Relaxed structures from a DFT study of P on Si's site next to P on Si's site in ZrSiO4 (I41/amd)

They can include metastable forms and reference structures, such as a clean host or a free molecule. Learned potentials proposed many of the starting structures, and made any amorphous part.

A periodic cell (O120P2Si28Zr30, charge -2), relaxed in DD-r2SCAN (25.7% exact exchange):
180
Lattice="-9.8774 3.2925 -8.9279 3.2925 9.8774 8.9279 9.8774 -3.2925 -8.9279" pbc="T T T"
O 0.009 1.204 -15.946
Si 0.005 0.015 -14.867
O 1.2 3.291 -14.452
O 1.223 0.012 -13.809
Zr 3.308 0.009 -13.394
O 3.438 2.039 -12.981
O -3.278 2.074 -12.957
P 0.997 3.289 -12.918
O 0.154 2.098 -12.326
O 0.111 4.427 -12.306
Zr 0.008 0.006 -11.898
Si -3.256 3.289 -11.906
Si 3.103 3.291 -11.945
O 2.079 0.032 -11.471
O 4.49 -0.05 -11.488
O 2.118 6.53 -11.35
O 4.421 3.286 -10.857
O -4.479 3.298 -10.837
O -2.06 3.273 -10.818
O 2.106 3.305 -10.612
Si 3.292 -0.004 -10.407
Zr -6.578 3.29 -10.417
Si 3.362 6.587 -10.356
Zr -0.002 3.304 -10.286
O 6.487 1.193 -10.067
O 6.551 -1.228 -10.034
O -0.019 1.204 -9.976
O -0.013 5.356 -9.972
O -3.303 1.21 -9.351
O -3.256 5.374 -9.361
O 3.317 1.187 -9.322
O 3.389 5.392 -9.276
O 3.325 7.812 -9.309
Si 6.515 -0.002 -8.987
Zr 9.879 -3.276 -8.913
Zr -3.299 3.292 -8.938
Zr 3.381 3.289 -8.893
Si 0.02 6.591 -8.948
O -7.789 3.289 -8.504
O -5.368 3.304 -8.509
O -1.219 3.275 -8.46
O 5.455 3.298 -8.486
O 1.211 3.277 -8.42
O 7.758 0.055 -7.993
O 5.334 -0.049 -7.901
O -1.19 6.595 -7.873
O 1.226 6.574 -7.868
O 5.386 6.634 -7.855
O 1.202 0.003 -7.847
Zr -3.265 6.588 -7.466
Zr 3.303 -0.001 -7.419
Si -6.58 3.295 -7.442
Si -0.006 3.277 -7.388
Si 6.773 3.294 -7.398
Zr 3.31 6.59 -7.421
O -3.304 2.072 -7.026
O 3.299 2.078 -6.986
O -3.287 4.497 -7.029
O 3.301 4.512 -6.972
O 3.286 8.673 -6.992
O 6.584 -2.093 -6.386
O 6.403 2.071 -6.355
P 8.879 3.295 -6.425
O -6.572 4.511 -6.388
O 6.439 4.546 -6.362
O 0.016 8.663 -6.397
O -0.032 2.065 -6.334
O -0.024 4.5 -6.349
Zr 6.661 0.016 -5.983
Si -3.291 3.286 -5.964
Zr -6.503 6.603 -5.977
Zr 0.015 6.59 -5.973
Si 3.278 3.29 -5.929
Zr 6.568 6.576 -5.948
O 8.574 0.033 -5.71
O -4.452 6.579 -5.595
O 2.063 0.004 -5.506
O 4.481 -0.022 -5.529
O -2.056 6.592 -5.541
O 2.084 6.588 -5.519
O 4.499 6.606 -5.513
O -4.5 3.271 -4.902
O -2.085 3.289 -4.896
O 2.055 3.285 -4.874
O 8.676 3.294 -4.891
O -2.064 9.874 -4.909
O 2.096 9.891 -4.865
O 4.451 3.298 -4.82
Si 3.293 -0.001 -4.46
Si -3.279 6.587 -4.486
Si 3.29 6.591 -4.451
Zr 0.004 9.904 -4.484
Zr -0.016 3.287 -4.442
Zr 6.502 3.274 -4.438
O 0.023 5.377 -4.066
O -6.404 7.806 -4.06
O 0.031 7.812 -4.082
O -0.017 1.214 -4.018
O 6.585 1.222 -4.014
O 6.571 5.367 -4.027
O 6.569 7.791 -4.037
O -3.287 1.205 -3.423
O 3.289 1.211 -3.386
O -3.302 5.365 -3.443
O 3.286 5.38 -3.386
O 9.867 5.38 -3.397
O -3.3 7.799 -3.429
O 3.303 7.805 -3.389
Zr 10.004 3.283 -3.093
Si 0.002 -0.001 -2.962
Zr -3.311 3.287 -2.994
Si 0.005 6.6 -3.027
Si 6.579 6.582 -2.974
Zr -3.304 9.879 -2.996
Zr 3.264 3.289 -2.949
O 7.808 3.283 -2.6
O -1.203 9.874 -2.568
O 1.224 9.894 -2.551
O -1.227 3.303 -2.547
O 1.189 3.282 -2.542
O 5.367 3.292 -2.525
O -5.335 9.926 -2.514
O -1.212 6.6 -1.995
O 1.218 6.602 -1.955
O 1.215 0.006 -1.9
O 5.367 6.573 -1.906
O 7.788 6.588 -1.911
Si -0.021 3.286 -1.467
Si 6.627 3.29 -1.509
Zr -3.382 6.588 -1.522
Zr 3.297 6.585 -1.477
Zr 9.875 6.568 -1.502
Si 0.002 9.886 -1.501
O 3.264 2.086 -1.051
O 3.255 4.503 -1.054
O 9.905 4.512 -1.068
O -3.318 8.69 -1.093
O 3.302 8.667 -1.064
O -3.258 11.106 -1.054
O -0.029 2.072 -0.42
O 0.012 4.521 -0.443
O 6.613 4.499 -0.436
O 6.549 8.648 -0.433
O 0.018 8.673 -0.439
Zr 0.001 6.573 -0.129
Si 3.249 3.295 0.022
Zr 6.577 6.587 0.002
Si -3.293 9.881 -0.008
Si 3.29 9.869 0.014
O -2.107 6.572 0.197
O 2.059 6.604 0.403
O 4.478 6.579 0.422
O 8.661 6.579 0.413
O 11.086 6.596 0.414
O 4.509 3.292 1.038
O 2.069 3.302 1.112
O -2.08 9.845 1.056
O 2.068 9.86 1.064
Si 3.255 6.588 1.491
Si 9.875 6.586 1.474
Zr -0.009 9.871 1.483
Zr -0.128 3.302 1.606
O 6.588 5.373 1.899
O -0.112 5.451 1.891
O -0.155 7.779 1.911
O 6.576 7.786 1.895
O 3.291 5.363 2.527
O 3.277 7.803 2.542
O -3.278 11.963 2.55
Si 6.584 6.585 2.973
Zr 3.287 9.851 2.997
O -1.224 9.866 3.394
O 1.195 9.864 3.378
O 5.395 6.607 4.042
O 1.302 6.551 4.223
Zr 3.215 6.568 4.496
Si -0.006 9.862 4.452
O 3.293 8.677 4.898
O 6.593 8.676 5.546
O 2.083 9.866 7.027

A periodic cell (O120P2Si28Zr30, charge +2), relaxed in r2SCAN:
180
Lattice="-9.9343 3.3114 -8.9818 3.3114 9.9343 8.9818 9.9343 -3.3114 -8.9818" pbc="T T T"
O -0.018 1.214 -16.025
O 1.208 3.304 -14.551
O 1.218 -0.002 -13.888
Zr 3.326 0.006 -13.486
Si -0.005 3.306 -13.475
O 3.317 2.093 -13.054
O -3.311 2.112 -12.948
O -0.003 2.09 -12.393
O 0.002 4.524 -12.4
Zr 0.055 -0.007 -11.957
P -3.311 3.307 -11.978
Si 3.326 3.312 -11.981
O 2.104 0.004 -11.55
O 4.536 0.002 -11.558
O 2.086 6.619 -11.554
O -4.488 3.315 -10.984
O -2.135 3.314 -10.984
O 2.104 3.308 -10.907
O 4.536 3.315 -10.9
Si 3.327 0.003 -10.476
Zr -6.679 3.318 -10.497
Zr 0.055 3.316 -10.497
Si 3.296 6.622 -10.473
O 6.623 -1.22 -10.057
O -0.005 1.22 -10.061
O 6.629 1.219 -10.056
O -0.012 5.398 -10.06
O -3.313 1.199 -9.506
O 3.317 1.221 -9.404
O -3.311 5.395 -9.421
O 3.308 5.402 -9.403
O 3.305 7.841 -9.4
Si -0.008 0.002 -8.98
Si 6.625 -0.001 -8.991
Zr 3.325 3.312 -8.972
Zr -3.311 3.363 -8.958
Si -0.005 6.619 -8.985
Zr 3.296 9.928 -8.968
O -7.842 3.313 -8.566
O -5.399 3.307 -8.599
O -1.225 3.3 -8.599
O 1.216 3.306 -8.571
O 5.414 3.302 -8.546
O 1.207 0.002 -7.906
O 5.413 0.001 -7.905
O 7.837 -0.003 -7.905
O -1.223 6.617 -7.91
O 1.212 6.617 -7.909
O 5.413 6.63 -7.903
Zr 3.304 0.003 -7.486
Si -6.614 3.315 -7.503
Si -0.009 3.3 -7.504
Si 6.631 3.311 -7.472
Zr -3.312 6.647 -7.471
Zr 3.308 6.621 -7.481
O -3.311 2.1 -7.101
O 3.317 2.09 -7.057
O -3.308 4.526 -7.075
O 3.317 4.528 -7.058
O 3.295 8.715 -7.045
O 6.621 -2.1 -6.371
O -0.013 2.085 -6.428
O 6.628 2.098 -6.378
O -6.607 4.53 -6.427
O -0.015 4.519 -6.431
O 6.628 4.537 -6.405
O -0.005 8.72 -6.397
Zr 0.006 -0.003 -5.986
Zr 6.623 0.009 -6.035
Si -3.306 3.306 -5.996
Si 3.316 3.31 -5.985
Zr -6.621 6.625 -5.991
Zr -0.001 6.598 -6.001
Zr 6.613 6.638 -5.991
Si 3.301 9.931 -5.969
O 2.103 -0.002 -5.567
O -4.525 6.629 -5.563
O -2.089 6.628 -5.562
O 2.086 6.623 -5.562
O 4.527 6.628 -5.561
O 4.554 -0.002 -5.547
O 8.692 -0.007 -5.548
O -4.525 3.303 -4.929
O -2.09 3.301 -4.927
O 2.093 3.31 -4.916
O 4.536 3.306 -4.909
O 8.707 3.313 -4.923
O -2.088 9.945 -4.873
O 2.086 9.938 -4.873
Si 3.318 -0.003 -4.492
Zr 0.001 3.303 -4.499
Zr 6.621 3.365 -4.476
Si -3.308 6.627 -4.487
Si 3.306 6.626 -4.489
Zr -0.001 9.883 -4.514
O -0.005 1.213 -4.072
O -0.002 5.404 -4.079
O 6.623 5.419 -4.066
O -6.621 7.843 -4.069
O 6.623 7.85 -4.073
O -0.002 7.85 -4.051
O 6.623 1.169 -3.988
O -3.312 1.219 -3.415
O 3.309 1.212 -3.413
O -3.309 5.407 -3.418
O 3.312 5.408 -3.416
O 9.927 5.403 -3.416
O -3.301 7.848 -3.412
O 3.3 7.847 -3.414
Zr -3.307 3.311 -2.999
Zr 3.305 3.317 -2.994
Zr 9.934 3.317 -2.998
Si -0.001 6.61 -2.995
Si 6.623 6.64 -2.989
Zr -3.368 9.93 -2.975
O -1.217 3.306 -2.575
O 1.219 3.301 -2.57
O 5.407 3.32 -2.571
O 7.836 3.318 -2.575
O -5.416 9.938 -2.566
O -1.178 9.931 -2.488
O 1.175 9.931 -2.488
O 1.207 -0.004 -1.922
O -1.215 6.616 -1.915
O 1.215 6.614 -1.919
O 5.403 6.633 -1.92
O 7.839 6.628 -1.915
Si -0.001 3.294 -1.501
Si 6.622 3.324 -1.496
Zr -3.313 6.617 -1.492
Zr 3.316 6.617 -1.496
Zr 9.928 6.623 -1.492
P -0.001 9.938 -1.494
O 3.322 2.087 -1.076
O 3.309 4.526 -1.074
O 9.93 4.527 -1.073
O -3.314 8.721 -1.072
O 3.313 8.722 -1.077
O -3.309 11.156 -1.079
O -0.002 8.765 -0.502
O -0.002 2.084 -0.417
O -0.002 4.515 -0.424
O 6.624 4.53 -0.412
O 6.626 8.721 -0.418
Si 3.315 3.308 -0.001
Zr 0.001 6.569 -0.015
Zr 6.621 6.631 0.008
Si -3.307 9.939 0.003
O -2.085 6.621 0.432
O 2.086 6.629 0.419
O 4.528 6.624 0.426
O 8.711 6.633 0.437
O 11.146 6.631 0.438
O 2.095 3.306 1.071
O 4.536 3.311 1.071
O -2.071 9.941 1.057
O 2.067 9.936 1.057
Zr 0.009 3.296 1.501
Si 3.306 6.624 1.495
Si 9.928 6.628 1.506
Zr -0.001 9.925 1.544
O -0.006 5.397 1.915
O 6.636 5.415 1.94
O -0.006 7.836 1.888
O 6.635 7.849 1.938
O 3.305 5.406 2.568
O 3.304 7.844 2.567
O -3.295 12.031 2.553
Si -0.009 6.623 2.982
Si 6.63 6.634 3.014
O -1.215 9.937 3.415
O 1.209 9.933 3.414
O 1.208 6.632 4.056
O 5.406 6.628 4.081
Zr 3.296 6.622 4.482
Si -0.003 9.935 4.501
O 3.305 8.713 4.913
O 6.627 8.714 5.571
Si 3.295 9.931 5.986
O 2.086 9.932 7.068

A periodic cell (O120P2Si28Zr30), relaxed in r2SCAN:
180
Lattice="-9.9343 3.3114 -8.9818 3.3114 9.9343 8.9818 9.9343 -3.3114 -8.9818" pbc="T T T"
O -0.012 1.214 -16.036
Si 0.003 -0.001 -14.959
O 1.222 3.31 -14.526
O 1.229 0.015 -13.891
Zr 3.318 0.015 -13.463
Si -0.008 3.32 -13.462
O -3.311 2.008 -13.221
O 3.309 2.1 -13.038
O -0.012 2.108 -12.378
O -0.012 4.546 -12.395
Zr 0.03 0.014 -11.965
Si 3.309 3.322 -11.971
O 2.095 6.622 -11.555
O 2.091 0.006 -11.547
O 4.525 0 -11.539
O 2.087 3.325 -10.9
O 4.525 3.313 -10.895
O -4.489 3.454 -10.898
O -2.133 3.456 -10.895
Si 3.31 -0.019 -10.464
Zr -6.626 3.334 -10.482
Zr 0.005 3.332 -10.478
Si 3.309 6.624 -10.479
O -0.038 5.411 -10.05
O 6.622 -1.226 -10.045
O -0.003 1.234 -10.05
O 6.627 1.21 -10.04
O -3.312 1.211 -9.48
O 3.299 1.209 -9.403
O 3.322 5.404 -9.41
O 3.322 7.844 -9.408
O -3.315 5.419 -9.199
Si -0.002 0.011 -8.978
Si 6.623 -0.011 -8.956
Zr 3.313 3.305 -8.977
Si -0.002 6.631 -8.976
Zr -3.309 3.335 -8.872
O -7.834 3.331 -8.561
O 1.211 3.331 -8.562
O 5.409 3.294 -8.554
O -5.399 3.291 -8.549
O -1.222 3.288 -8.544
O 1.209 0.006 -7.9
O 5.391 -0.008 -7.911
O 7.856 -0.01 -7.909
O -1.205 6.641 -7.888
O 1.229 6.61 -7.919
O 5.416 6.64 -7.907
Zr 3.328 -0.016 -7.484
Si -6.625 3.323 -7.481
Si 0.005 3.316 -7.475
Si 6.627 3.282 -7.476
Zr -3.312 6.647 -7.466
Zr 3.305 6.625 -7.488
O 3.292 2.096 -7.067
O 3.311 4.533 -7.069
O 3.317 8.719 -7.056
O -3.31 2.082 -7.049
O -3.312 4.51 -6.992
O 6.609 -2.122 -6.537
O 0.007 2.094 -6.41
O 6.627 2.097 -6.375
O -6.608 4.537 -6.407
O -0.009 4.532 -6.403
O 6.626 4.545 -6.442
O 0.006 8.695 -6.446
Zr 0.02 0.007 -5.984
Si 3.305 3.314 -5.996
Zr -6.628 6.635 -5.985
Zr -0.005 6.64 -5.972
Zr 6.612 6.649 -5.999
Zr 6.621 -0.105 -5.892
Si -3.307 3.288 -5.941
O 4.515 0.022 -5.57
O 8.732 0.021 -5.568
O 2.092 6.635 -5.571
O 4.526 6.637 -5.565
O 2.091 -0.004 -5.545
O -4.539 6.635 -5.54
O -2.097 6.629 -5.543
O -4.531 3.282 -4.887
O -2.086 3.28 -4.885
O 2.093 3.321 -4.916
O 4.529 3.33 -4.933
O 8.717 3.343 -4.947
O -2.12 9.921 -4.887
O 2.114 9.93 -4.884
Zr -0.003 10.051 -4.576
Si 3.322 0.008 -4.481
Zr 0.008 3.321 -4.48
Zr 6.622 3.399 -4.539
Si -3.316 6.627 -4.475
Si 3.303 6.645 -4.494
O 0.008 1.222 -4.07
O 6.625 1.217 -4.07
O 0 5.407 -4.054
O 6.616 5.454 -4.124
O -6.624 7.853 -4.06
O -0.002 7.86 -4.058
O 6.613 7.865 -4.067
O -3.31 1.224 -3.417
O 3.326 1.232 -3.41
O -3.315 5.404 -3.405
O 3.284 5.43 -3.419
O 9.96 5.417 -3.426
O -3.315 7.845 -3.397
O 3.309 7.862 -3.416
Si 0.01 0.006 -2.997
Zr -3.31 3.31 -2.96
Zr 3.322 3.343 -2.998
Zr 9.922 3.336 -3.001
Si -0.005 6.645 -3.001
Si 6.616 6.635 -3.008
Zr -3.343 9.94 -2.988
O -1.216 3.31 -2.556
O 1.221 3.307 -2.565
O 5.368 3.474 -2.597
O 7.873 3.471 -2.603
O -5.402 9.944 -2.57
P 6.623 1.017 -2.526
O -1.189 9.964 -2.473
O 1.187 9.964 -2.47
O 1.23 0.01 -1.923
O -1.218 6.626 -1.912
O 1.208 6.637 -1.912
O 5.396 6.613 -1.938
O 7.839 6.614 -1.95
Si 6.621 3.133 -1.556
Si 0.006 3.304 -1.492
Zr -3.316 6.615 -1.485
Zr 3.309 6.629 -1.499
Zr 9.936 6.616 -1.515
P -0.002 9.973 -1.505
O 3.346 2.111 -1.064
O 3.271 4.549 -1.061
O 9.965 4.528 -1.079
O -3.312 8.725 -1.07
O 3.315 8.732 -1.076
O -3.305 11.166 -1.075
O 6.618 4.447 -0.459
O -0.005 8.787 -0.51
O 0.007 2.09 -0.418
O 0.006 4.529 -0.424
O 6.611 8.687 -0.429
Zr -0.002 0.002 -0.001
Si 3.305 3.331 0.011
Zr 6.618 6.541 -0.035
Zr -0.001 6.583 -0.026
Si -3.304 9.946 -0.002
O -2.088 6.617 0.426
O 4.523 6.615 0.415
O 8.708 6.558 0.371
O 11.158 6.581 0.383
O 2.084 6.653 0.42
O 2.08 3.307 1.079
O 4.51 3.343 1.1
O 2.071 9.946 1.056
O -2.071 9.954 1.058
Si 9.928 6.565 1.435
Zr -0.016 3.306 1.513
Si 3.307 6.633 1.491
Zr 0.005 9.923 1.531
O 0.014 5.414 1.905
O 6.618 5.414 1.916
O 0.001 7.848 1.877
O 6.631 7.838 1.921
O 3.294 5.419 2.569
O 3.31 7.854 2.562
O -3.313 12.038 2.571
Si 0.004 6.635 2.971
Si 6.616 6.63 2.996
O -1.21 9.939 3.413
O 1.219 9.939 3.41
O 1.216 6.646 4.049
O 5.391 6.628 4.067
Zr 3.299 6.63 4.485
Si 0.007 9.946 4.492
O 3.316 8.72 4.915
O 6.636 8.727 5.582
O 2.105 9.943 7.054

A periodic cell (O120P2Si28Zr30, charge -2), relaxed in r2SCAN:
180
Lattice="-9.9343 3.3114 -8.9818 3.3114 9.9343 8.9818 9.9343 -3.3114 -8.9818" pbc="T T T"
O 0.008 1.213 -16.043
Si 0.005 0.015 -14.957
O 1.208 3.31 -14.542
O 1.231 0.012 -13.892
Zr 3.327 0.009 -13.476
O 3.459 2.05 -13.059
O -3.296 2.085 -13.037
P 1.004 3.307 -12.995
O 0.146 2.109 -12.402
O 0.106 4.455 -12.383
Zr 0.008 0.006 -11.97
Si -3.276 3.308 -11.979
Si 3.122 3.309 -12.016
O 4.517 -0.05 -11.557
O 2.09 0.033 -11.541
O 2.13 6.567 -11.419
O -4.506 3.317 -10.903
O -2.071 3.293 -10.884
O 4.449 3.305 -10.922
O 2.119 3.325 -10.675
Si 3.311 -0.004 -10.469
Zr -6.616 3.31 -10.48
Si 3.382 6.624 -10.419
Zr -0.003 3.323 -10.349
O 6.589 -1.236 -10.095
O 6.524 1.201 -10.128
O -0.018 1.212 -10.036
O -0.012 5.386 -10.033
O -3.322 1.218 -9.408
O 3.336 1.196 -9.378
O -3.275 5.404 -9.416
O 3.344 7.858 -9.365
O 3.409 5.421 -9.332
Zr 9.935 -3.294 -8.967
Si 6.551 -0.002 -9.041
Zr -3.318 3.311 -8.992
Si 0.021 6.629 -9.002
Zr 3.402 3.308 -8.945
O -7.835 3.309 -8.556
O -5.398 3.323 -8.561
O -1.227 3.294 -8.512
O 1.219 3.296 -8.472
O 5.485 3.317 -8.538
O 7.803 0.055 -8.041
O 1.211 0.003 -7.894
O 5.364 -0.048 -7.948
O -1.198 6.632 -7.919
O 1.234 6.611 -7.914
O 5.416 6.672 -7.903
Zr 3.322 -0.002 -7.463
Si -6.618 3.314 -7.486
Zr -3.284 6.626 -7.511
Zr 3.329 6.628 -7.465
Si -0.006 3.296 -7.433
Si 6.811 3.313 -7.444
O -3.324 2.084 -7.069
O -3.306 4.524 -7.071
O 3.318 2.089 -7.028
O 3.321 4.538 -7.014
O 3.305 8.722 -7.035
P 8.929 3.315 -6.465
O 6.622 -2.104 -6.424
O -0.032 2.076 -6.372
O 6.44 2.082 -6.395
O -6.609 4.538 -6.425
O -0.024 4.527 -6.387
O 6.475 4.573 -6.401
O 0.016 8.712 -6.435
Zr 6.701 0.016 -6.02
Si -3.31 3.305 -6
Si 3.296 3.309 -5.965
Zr -6.542 6.641 -6.016
Zr 0.015 6.628 -6.009
Zr 6.606 6.614 -5.984
O 8.626 0.033 -5.742
O 4.508 -0.022 -5.563
O -4.479 6.617 -5.629
O -2.067 6.63 -5.575
O 2.096 6.626 -5.553
O 2.073 0.004 -5.539
O 4.525 6.645 -5.548
O -4.526 3.289 -4.93
O -2.097 3.308 -4.925
O 2.066 3.304 -4.903
O 8.725 3.313 -4.918
O -2.074 9.931 -4.939
O 2.107 9.947 -4.895
O 4.478 3.317 -4.849
Si 3.311 0 -4.487
Zr -0.016 3.306 -4.469
Zr 6.541 3.293 -4.462
Si -3.297 6.625 -4.513
Si 3.309 6.629 -4.478
Zr 0.004 9.961 -4.511
O 0.023 5.407 -4.091
O 6.608 5.396 -4.053
O 6.607 7.837 -4.062
O -6.441 7.852 -4.083
O 0.031 7.858 -4.106
O -0.017 1.222 -4.043
O 6.624 1.229 -4.041
O -3.322 5.396 -3.464
O -3.306 1.212 -3.443
O 3.307 1.22 -3.406
O 3.305 5.41 -3.407
O 9.925 5.41 -3.417
O -3.32 7.845 -3.45
O 3.323 7.85 -3.409
Zr 10.063 3.302 -3.11
Si 0.001 -0.001 -2.98
Zr -3.33 3.306 -3.013
Zr 3.283 3.308 -2.967
Si 0.005 6.638 -3.045
Si 6.617 6.62 -2.991
Zr -3.323 9.936 -3.015
O -1.235 3.323 -2.564
O 1.197 3.302 -2.559
O 7.854 3.301 -2.615
O -1.212 9.931 -2.584
O 1.231 9.951 -2.567
O 5.397 3.311 -2.541
O -5.365 9.982 -2.53
O -1.22 6.638 -2.006
O 1.226 6.64 -1.966
O 1.223 0.006 -1.911
O 5.397 6.611 -1.917
O 7.834 6.625 -1.922
Si -0.022 3.305 -1.476
Si 6.666 3.308 -1.518
Zr -3.403 6.626 -1.533
Zr 3.317 6.623 -1.486
Zr 9.932 6.606 -1.511
Si 0.001 9.943 -1.51
O 3.282 2.097 -1.059
O 3.274 4.53 -1.062
O 9.962 4.539 -1.075
O -3.337 8.739 -1.1
O 3.321 8.716 -1.07
O -3.277 11.171 -1.061
O -0.029 2.084 -0.422
O 0.011 4.548 -0.445
O 6.651 4.526 -0.437
O 0.017 8.722 -0.442
O 6.587 8.697 -0.435
Zr 0.002 6.611 -0.129
Si 3.268 3.314 0.022
Zr 6.615 6.625 0.002
Si -3.312 9.938 -0.009
Si 3.309 9.925 0.014
O -2.12 6.609 0.197
O 2.07 6.641 0.406
O 4.505 6.617 0.425
O 8.71 6.617 0.415
O 11.151 6.634 0.416
O 4.536 3.312 1.044
O 2.079 3.322 1.119
O -2.091 9.902 1.063
O 2.079 9.917 1.07
Si 3.274 6.626 1.501
Si 9.932 6.623 1.483
Zr -0.009 9.928 1.492
Zr -0.13 3.321 1.614
O 6.626 5.403 1.91
O -0.107 5.479 1.905
O -0.147 7.825 1.924
O 6.614 7.832 1.906
O 3.309 5.393 2.545
O 3.295 7.849 2.559
O -3.296 12.031 2.566
Si 6.622 6.623 2.991
Zr 3.306 9.908 3.015
O -1.232 9.922 3.414
O 1.203 9.922 3.399
O 5.425 6.645 4.067
O 1.307 6.59 4.246
Zr 3.232 6.607 4.524
Si -0.006 9.919 4.479
O 3.311 8.726 4.928
O 6.631 8.725 5.58
O 2.094 9.923 7.07
